Computed values

| formula | case | theory | remark | shortest bond from adsorbate H to surface Ni [Å] |
|---|---|---|---|---|
| atomic H on Ni2Si(100) (δ phase, axes b < a < c, Ni-terminated) precovered with 7.6 CH3 per square nanometre | simulation cell of 1.05 nm² in the surface plane | rev-vdW-DF2 | the search may have missed a lower arrangement of the layer | 1.63 |